First-principles data

a bilayer of H-WSeTe (Te-W-Se from the bottom) on H-WSeTe (Se-W-Te from the bottom) with its upper layer shifted 1/6 of the cell's long diagonal from AbA AcA stacking (sites lettered from the bottom, anions in capitals, AbA BaB is at 1/3) was studied in r2SCAN+rVV10 (remark: not checked against measurements), where its stacking energy relative to AbA BaB equals 55.23 meV per unit cell and its interlayer spacing d (between the facing atomic planes) equals 3.983 Å. the reaction H2O2* → 2 OH* on Rh(111) precovered with 1.9 (MeCp) per nm² (cell cross-section 1.57 nm^2) was studied in r2SCAN+rVV10//rev-vdW-DF2 (remark: the same calculation in rev-vdW-DF2 missed its lab check on clean surfaces' barriers; any barrier to entering the layer is left out; the slab's lower magnetic state isn't used), where its apparent activation energy relative to the gas-phase reactant equals -0.73 eV. Within DFT-r2SCAN, an O vacancy with added 2 H near the interface of amorphous SiO2 on amorphous InGaZnO4 (5.6 Å into the amorphous SiO2 from interface 2) (remark: one site in one model; a metastable level in HSE06; the same calculation in HSE06 missed its lab check) is found to have an Et − Ev (+2/0), a-InGaZnO4 of 0.78 eV. Tc on In's site in bixbyite In2O3 (Ia-3) (on the In site with 6 O neighbours at a mean 2.19 Å, net spin 1 μB at charge +3 and 2 μB at charge +2) was studied in DFT-r2SCAN (remark: such energies were too low in their lab check), where its vertical transition energy for radiative electron capture, initial charge state +3 equals 0.52 eV. An In interstitial defect in theta-Al2O3 (at the global minimum of its migration energy profile) was studied in DFT-HSE06 (remark: a rival form or path lies close; not checked against measurements), where its relaxation volume in charge state +1 with the Fermi level at the valence band maximum equals 29.1 Å^3 and its relaxation volume for q = +1, EF at the CBM equals 36.4 Å^3. a Ga vacancy with added 2 H near the interface of pseudomorphic Al0.25Ga0.75N on GaN(0001) (4.2 Å into the Al0.25Ga0.75N from interface 1, the Ga face, (0001), of GaN against Al0.25Ga0.75N) was studied in HISS (remark: one site in one model; shallow levels aren't counted; a broken-symmetry spin state), where its stable defect charge at EF − EV = 0, with EV that of GaN equals 1 e and its stable charge state at the CBM of GaN equals -1 e. Within transition-state theory with Eckart tunneling on ωB97M-V//ωB97X-D3(BJ), PtF6 + Ga(CH3)3 → Pt(CH3)F5 + Ga(CH3)2F (gas-phase ligand exchange) (remark: not checked against measurements; in ωB97M-V at 300 °C it's limited by collisions, so only an upper bound; a far lower saddle may exist; overstated, as the saddle lies below the reactants; strong spin-orbit coupling is left out) is found to have a log10 k_HPL at 100 °C (k in cm³/molecule/s) of -9.6, a log10 k_HPL at 200 °C (k in cm³/molecule/s) of -9.6, a log10 k_HPL at 300 °C (k in cm³/molecule/s) of -9.5 and a log10 k_HPL at 400 °C (k in cm³/molecule/s) of -9.5. the aqueous conversion of [Cd(C3H3O4)(H2O)5]⁺ (octahedral, singlet, ligand bound by 1 carboxyl O, protonated at carboxyl O) to [Cd(C3H3O4)(H2O)6]⁺ (pentagonal bipyramidal, singlet, ligand bound by 1 carboxyl O, protonated at carboxyl O) (balanced by liquid water; ligand, in any protonation state: malonate) was studied in ωB97M-V/SMD//B3LYP-D4 with no outer waters (remark: not checked against measurements), where its standard Gibbs free energy change at 25 °C equals 16.8 kJ/mol. Within DFT-r2SCAN, N on the C site paired with Sc on the Si site in 4H-SiC (4H, q = 0, C site (4 × Si at 1.88–1.90 Å) + Si site (4 × C at 1.88–1.89 Å)) (remark: such values missed their lab check) is found to have an initial-state C 1s core-level binding-energy shift relative to the perfect crystal, averaged over 2 atoms 3.5 Å from the defect center of 0.14 eV, an initial-state C 1s core-level binding-energy shift relative to the perfect crystal, averaged over 2 atoms 3.8 Å from the defect center of 0.06 eV and an initial-state Si 2p core-level binding energy shift relative to the pristine crystal for an atom 4.7 Å from the defect center of 0.24 eV. Within DFT (LDA), rock salt GaN with Ca on 16.7% of the cation sites and Sn on 16.7% of the cation sites (stress-free, one quasi-random Ga32Ca8Sn8N48 cell) (remark: the same calculation in r2SCAN+rVV10 missed its lab check) is found to have an energy relative to the wurtzite phase of 435.5 meV per formula unit. The O atom (of those within 4 Å) whose 1s level changes most at an O vacancy (charge +2) in amorphous Ga-Zn oxide (Ga:Zn = 1:5) was studied in LAK ΔSCF on r2SCAN geometries (remark: not checked against measurements; a learned potential made the glass; without the cell's charged background, about 0.2 eV higher per unit of positive charge; some sites include a lasting rearrangement of the glass), where its average O 1s binding energy shift of 29 sites with respect to the O average in the defect-free film equals 0.41 eV, its ΔBE(O 1s) relative to the O mean in the defect-free film (min of 29 sites) equals -0.86 eV, its Eb(O 1s, highest of 29 sites) − Eb(O 1s, defect-free film mean) equals 1.29 eV, its O 1s XPS binding energy shift from the oxygen average of the defect-free film, mean of the 5 sites coordinated to 1 Ga and 2 Zn equals 0.53 eV, its O 1s XPS binding energy shift from the oxygen average of the defect-free film, mean of the 12 sites coordinated to 1 Ga and 3 Zn equals 0.51 eV and its average O 1s binding energy shift of the 3 O atoms coordinated by 3 Zn, with respect to the O average in the defect-free film equals -0.57 eV. An O atom (in C2H7O3Si; bonded to C and Si; one of 2 alike) of the adsorbed product of the step O-Si(nPr)(OMe)2* + H2O → O-Si(OH)(OMe)2* + C3H8 (earlier: Si(nPr)(OMe)3 binds at O-H and loses OMe as MeOH) on α-cristobalite SiO2(101) with 4.9 single silanols per nm² (coverage 0.61 per nm²) was studied in r2SCAN ΔSCF on r2SCAN+rVV10 geometries (remark: not checked against measurements; the product may have lower forms), where its core-level O 1s binding-energy shift (relative to O bonded to C and Si in gaseous Si(nPr)(OMe)3) equals 0.43 eV. Within DFT-r2SCAN, an O atom (bonded to 3 In and 1 Ga at 1.88 to 2.28 Å) in amorphous indium-gallium oxide (3:1 In:Ga) (defect-free quenched configuration #6) (remark: such values missed their lab check; a learned potential made the glass) is found to have a ¹⁷O C_Q of -3.37 MHz and a ηQ of 0.48. The band of the scissor of BH2 bonded to Ge (one mode per cell) at the reacting site after the step BH3(g) → BH2* + H* (at two bonded surface atoms (bare Ge and bare Ge)) on H/Si(110) (H-capped everywhere but the reacting site) (supercell cross-section 1.3 nm²) was studied in rev-vdW-DF2 (remark: not checked against measurements; the product may have lower forms), where its integrated IR absorption intensity per cell, polarised along the surface normal equals 15 km/mol. Within ωB97M-V/SMD//B3LYP-D4 with no outer waters, the monocation [Fe(C6H5O2)(H2O)4]⁺ in water solution (octahedral, quintet, ligand bound by 1 phenolic O and 1 phenolic OH, protonated at coordinated phenolic O; ligand, in any protonation state: catecholate) is found to have a Wiberg bond order from Fe to the ligand's phenolic O of 0.31, a Wiberg bond order from Fe to the ligand's phenolic OH of 0.10, a smallest Wiberg bond order among the Fe–OH2 bonds of 0.14 and a max Wiberg BO for Fe–aqua bonds of 0.16. Ca on the Hf site paired with Sn on the Hf site in monoclinic HfO2 (P21/c) (charge -2, atom: O with 1 Sn at 1.97 Å, 1 Hf at 2.04 Å and 1 Ca at 2.23 Å, 2.0 Å from the defect) was studied in r2SCAN ΔSCF (remark: such values missed their lab check), where its O 1s XPS chemical shift vs. the equivalent site in the defect-free crystal equals -0.86 eV, its O 1s core-level binding energy shift relative to the average over O sites in the perfect crystal equals -1.11 eV, its initial-state contribution to the O 1s core-level shift relative to the same site in the perfect crystal equals -0.85 eV and its final-state relaxation contribution to the O 1s BE shift from the perfect-lattice value at the same site equals -0.01 eV.